Computed values

A vacant Hf site (Va_Hf) in Hf2N2S [Immm, #71] was studied in r2SCAN with HSE06 band edges, where its free-to-bound emission linewidth at 300 K (electron capture in charge state +2) equals 0.51 eV.